DFT results

r2SCAN+rVV10 run on C10H9O3N2Cl·H2O in P1, No. 1 finished: N 2p electron count per atom (filled states) = 3.4, occupied N 2p band centre relative to the VBM = -5.02 eV, Cl 3p electron count per atom (filled states) = 5.0, occupied Cl 3p band centre relative to the VBM = -2.68 eV
DFT-r2SCAN run on W2FePt in P4/mmm, No. 123 finished: W 5d electron count per atom (filled states) = 5.0, occupied W 5d band center relative to the Fermi level = -3.13 eV, Fe 3d electron count per atom (filled states) = 6.7, occupied Fe 3d band center relative to the Fermi level = -2.80 eV, Pt 5d electron count per atom (filled states) = 8.8, occupied Pt 5d band center relative to the Fermi level = -4.63 eV
r2SCAN+U run on Cs2Zn3NpF12 in R-3m, No. 166 finished: Np 5f electron count per atom (filled states) = 3.6, occupied Np 5f band centre relative to the VBM = -1.29 eV, F 2p electron count per atom (filled states) = 5.7, occupied F 2p band centre relative to the VBM = -3.69 eV
DFT-r2SCAN run on VCoRhGa in F-43m, No. 216 finished: Ga 4s electron count per atom (filled states) = 1.2, occupied Ga 4s band center relative to the Fermi level = -7.83 eV, Ga 4p electron count per atom (filled states) = 2.6, occupied Ga 4p band center relative to the Fermi level = -3.85 eV
DFT-r2SCAN run on PtSi3P2 in P1 finished: Pt 5d electron count per atom (filled states) = 8.8, occupied Pt 5d band centre relative to the VBM = -4.54 eV, Si 3p electron count per atom (filled states) = 2.6, occupied Si 3p band centre relative to the VBM = -4.26 eV, P 3p electron count per atom (filled states) = 3.6, occupied P 3p band centre relative to the VBM = -4.30 eV
DFT-r2SCAN run on tin(II) metaphosphate (SnP2O6) in Cc, No. 9 finished: Sn 5s electron count per atom (filled states) = 1.8, occupied Sn 5s band centre relative to the VBM = -2.98 eV, Sn 5p electron count per atom (filled states) = 1.0, occupied Sn 5p band centre relative to the VBM = -3.77 eV, P 3p electron count per atom (filled states) = 1.1, occupied P 3p band centre relative to the VBM = -6.54 eV
DFT-r2SCAN run on LaTaVGe2 in I-4m2, No. 119 finished: V 3d electron count per atom (filled states) = 3.9, occupied V 3d band center relative to the Fermi level = -1.32 eV, Ge 4s electron count per atom (filled states) = 1.3, occupied Ge 4s band center relative to the Fermi level = -8.90 eV, Ge 4p electron count per atom (filled states) = 3.0, occupied Ge 4p band center relative to the Fermi level = -2.80 eV
r2SCAN+U+rVV10 run on Rb3Hg2MnCl9 in P-3m1, No. 164 finished: Cl 3p electron count per atom (filled states) = 5.7, occupied Cl 3p band centre relative to the VBM = -2.47 eV
DFT-r2SCAN run on La2Pd7Al12 in P-6, No. 174 finished: La 5d electron count per atom (filled states) = 2.2, occupied La 5d band center relative to the Fermi level = -2.41 eV, La 4f electron count per atom (filled states) = 0.2, occupied La 4f band center relative to the Fermi level = -1.90 eV, Pd 4d electron count per atom (filled states) = 9.3, occupied Pd 4d band center relative to the Fermi level = -4.09 eV
DFT-r2SCAN run on Bi2(SeO3)2(SeO4) in C2/c finished: Bi 6s electron count per atom (filled states) = 1.8, occupied Bi 6s band centre relative to the VBM = -7.87 eV, Bi 6p electron count per atom (filled states) = 1.3, occupied Bi 6p band centre relative to the VBM = -3.85 eV, Se 4p electron count per atom (filled states) = 1.8, occupied Se 4p band centre relative to the VBM = -4.89 eV
DFT-r2SCAN run on Ca3Pt8As in R3m, No. 160 finished: Pt 5d electron count per atom (filled states) = 9.1, occupied Pt 5d band center relative to the Fermi level = -3.26 eV, As 4s electron count per atom (filled states) = 1.8, occupied As 4s band center relative to the Fermi level = -11.17 eV, As 4p electron count per atom (filled states) = 3.5, occupied As 4p band center relative to the Fermi level = -4.04 eV
DFT-r2SCAN run on ordered MnNiGe0.5Si0.5 in Pmc21, No. 26 finished: Mn 3d electron count per atom (filled states) = 5.7, occupied Mn 3d band center relative to the Fermi level = -2.85 eV, Ni 3d electron count per atom (filled states) = 8.9, occupied Ni 3d band center relative to the Fermi level = -2.52 eV, Ge 4s electron count per atom (filled states) = 1.5, occupied Ge 4s band center relative to the Fermi level = -9.91 eV